PBEsol gives Li2SbAsO6 [R-3, No. 148] (R-3 configuration, 0% heteroatomic pairs) an atomic volume of 10.5 Å³/atom. SevenNet-0 (machine-learned potential) gives CoAuSn8 [C222, No. 21] ([100] axis strained uniaxially by -3%) an atomic volume of 24.6 Å³/atom. PBE+D3(BJ) predicts that ordered MoS1.5Se0.5 [P3m1, No. 156] (-3% equibiaxial strain in (0001)) has an atomic volume of 17.0 Å³/atom. PET-MAD-S 1.6 (machine-learned potential) predicts that Li5CuCl6 [C2/m] has an atomic volume of 16.8 Å³/atom.